| formula | space group | case | theory | remark | result |
|---|---|---|---|---|---|
| elementary step NH3* → NH2* + H* on NiAl(110) (Al/Ni termination, NH precoverage 6.4 nm⁻²) | - | slab area 0.94 × 10⁻¹⁴ cm² per cell | r²SCAN+rVV10//rev-vdW-DF2 | the same calculation in rev-vdW-DF2 missed its lab check on clean surfaces' barriers | reverse activation barrier from the separately adsorbed products 1.48 eV; energy of the transition state relative to the gas-phase reactant 0.35 eV; energy of the transition state less that on the clean surface, both relative to the gas 0.13 eV |
| clean Cu(111) | - | band of the C-O stretch of CO bonded to Mo (the lower in wavenumber of 2 such; 4 modes per cell) at the reacting site after the step Mo(CO)6 → Mo(CO)5* + CO*, computational cell 0.9 nm² in area | r²SCAN+rVV10 | such values missed their lab check in r2SCAN+rVV10; the product may have lower forms | harmonic wavenumber (intensity-weighted mean) 2022 cm-1 |
| gaseous BH2(SiMe3) | - | name: (trimethylsilyl)borane | binary-encounter-Bethe (BEB) theory on G0W0 levels//ωB97X-D3(BJ) | this method missed its lab check | peak total electron-impact ionization cross section 16.3 Å² |
| clean AlN(10-10) surface | - | Ga atom (bonded to 3 C, and to N of the surface) of intact adsorbed GaEt3, adsorbed at an areal density of 1.08/nm² | r²SCAN ΔSCF on r²SCAN+rVV10 geometries | not checked against measurements; at best metastable, as a reacted form is lower | core-level Ga 2p3/2 binding-energy shift (relative to Ga bonded to 3 C in gaseous GaEt3) -0.95 eV; initial-state part of the Ga 2p3/2 shift (relative to Ga bonded to 3 C in gaseous GaEt3) 0.35 eV; final-state (screening) part of the Ga 2p3/2 shift (relative to Ga bonded to 3 C in gaseous GaEt3) -1.30 eV |
| Si-N bond breaking by 2 HF (aqueous, Si3N4 cluster model Si(NHSiH3)(NH2)2-NHSiH3) | - | reactants plus 3 explicit H2O, preformed etchant complex conc. 1 M, associative mechanism | LC-ωPBE-D3(BJ)/SMD//B3LYP-D4 | this method missed its lab check; the change with temperature is unreliable; probably overstates the barrier, as another protonated group would leave first; ωB97M-V's Si-N barriers are far below those from measured etch rates | log10 of the Eyring rate per bond in s⁻¹ (80 °C, 1 mol/L of preassociated etchant) 5.1 |
| H2O* + Cl* → HCl* + OH* on Rh(211) predosed to 5.6 Cl per nm² | - | slab area 1.07 × 10⁻¹⁴ cm² per cell | RPBE//rev-vdW-DF2 | - | activation barrier from the separately adsorbed reactants 1.51 eV; reverse activation barrier from the separately adsorbed products 0.64 eV; energy of the transition state less that on the clean surface, both relative to the gas 1.58 eV |
| the second transition state in the aqueous cleavage of the In-O bond of In(OH)2(H2O)-OZn(OH)(H2O)2 (a cluster model of an oxide of In, Ga, Zn or Sn, such as IGZO or ITO) by HF with H3O⁺ | - | 3 further explicit waters, etchant at 1 mol/L, its parts already together, a path on which the metal first binds the new group; at this point: In-O breaks and H transfer | B3LYP-D4/C-PCM | - | In-O distance (bond to the leaving group) 2.543 Å; magnitude of the imaginary frequency 980 cm-1 |
| hydroxylated (-111) face of monoclinic-phase ZrO2 bearing 4.5 bridging OH groups per square nanometer | - | surface Zr atom (bonded to 6 O, and to O of the adsorbate; 1.3 Å below the adsorbate-free surface's top heavy atom) beside intact adsorbed MeSO3H, adsorbed at an areal density of 0.75/nm² | HSE06 ΔSCF on r²SCAN+rVV10 geometries | its lab check passed, but had no case like this; at best metastable, as a reacted form is lower; a bond of the surface opens; less sure for a transition metal in a compound | core-level Zr 3d5/2 binding-energy shift (relative to the substrate's own line) 0.42 eV |
| single Ge interstitial in amorphous SiOₓ, x = 1.5 | - | averaged over the lowest-energy site in each cell | PBEsol on r²SCAN geometries | not checked against measurements; the glass is a bond-switching model; charge or spin leaves the guest in some cells | transition level above valence band (+1/0) 0.20 eV |
| C | Fd-3m | Mn on C's site, net spin 1 μB at charge 0 and 0 μB at charge -1 | DD-r²SCAN | such values missed their lab check | emission width at 0 K (electron capture at charge 0) 0.13 eV; emission width at 0 K (hole capture at charge -1) 0.13 eV |
| (0001) face of α-quartz SiO2 with 9.7 geminal silanols per nm², after 9.7 OH per nm² were substituted by Cl | - | periodic surface cell, 1.44 nm² in area | HSE06//r²SCAN+rVV10 | a rebuilt layer, which a real surface needn't reach | shift of the vacuum level from the unmodified surface (against the potential deep in the slab) 0.45 eV |
| atomic Al adsorbed on Al-terminated D023-ZrAl3(110) | - | - | RPBE//rev-vdW-DF2 | the same calculation in rev-vdW-DF2 missed its lab check | formation energy (against Al(s)) 0.00 eV |
| rutile TiO2 | - | gallium substituting for titanium neighboring interstitial hydrogen, charge -1, spin 1/2, about C1 symmetry, nucleus: O with 3 Ti at 1.89 to 2.04 Å, 2.04 Å from the atom with the most spin | DFT-HSE06 | - | principal ¹⁷O hyperfine value (smallest in size) 0.70 MHz; principal ¹⁷O hyperfine value (middle in size) 7.29 MHz; principal ¹⁷O hyperfine value (largest in size) 8.50 MHz; core-polarization part of the isotropic ¹⁷O hyperfine coupling -1.01 MHz |
| H-saturated 4H-SiC(000-1) (one H on each topmost C) after 8.1 H/nm² of adsorption | - | removal of one surface atom as CH4(g), periodic surface cell, 0.98 nm² in area | RPBE//r²SCAN+rVV10 | not checked against measurements; a rebuilt layer, which a real surface needn't reach; an upper bound; on the hexagonally stacked one of this polytype's two terraces | removal energy (at the easiest site found, with any ligands taken from the surface) 0.23 eV |
| GaN | - | manganese substituting for gallium neighboring the gallium vacancy, charge -3, spin 2, about Cs symmetry, nucleus: Mn with 4 N at 1.83 to 2.07 Å, part of the defect and with the most spin | DFT-HSE06 | transition-metal guests' couplings missed their lab check; may be spin-contaminated; the orbital term is left out, and may be large | isotropic ⁵⁵Mn hyperfine coupling a -105 MHz; axial ⁵⁵Mn hyperfine coupling b (A∥ = a + 2b) -19.1 MHz |
| GaSb | F-43m | recoiling Ga atom, bonded to 4 Sb, 144-atom cell at 0 K, kicked along [-1 -0.72 0.65], 11° from pointing at a bonded neighbour, on a line that passes 0.5 Å from the Sb atom 2.6 Å ahead, one trajectory after a recoil of 15.7 eV | RPBE on r²SCAN geometries | not checked against measurements | energy stored in the relaxed damage 4.85 eV |